First-principles data

At the r2SCAN meta-GGA level, the oxygen-nitrogen pair (O$_{C}$–N$_{C}$) in 4H-silicon carbide (4H polytype, charge -1, on the C site with 4 Si at 1.89 Å and the C site with 4 Si at 1.88 to 1.90 Å) (remark: such values missed their lab check; the frozen core may make Si's shifts 10 to 20% too large) shows an initial-state Si 2p core-level binding energy shift relative to the pristine crystal for an atom 3.2 Å from the defect center of -0.78 eV, an initial-state Si 2p core-level binding energy shift relative to the pristine crystal for an atom 3.4 Å from the defect center of -0.16 eV and an initial-state Si 2p core-level binding energy shift relative to the pristine crystal for an atom 4.3 Å from the defect center of -0.50 eV.